DFT results

- CaSnSe2 (P4/mmm): SCAN+rVV10 (remark: doubtful) energy of mixing from SnSe and CaSe in the Fm-3m structure -3.491 meV/atom